First-principles data

Crystal & Symmetry & Theory & Interband ε2 (3 eV) & Interband ε2 (5 eV) \\
\hline
La2MgPt3Sn4 & P-4m2 & r2SCAN & 11 & 8.0 \\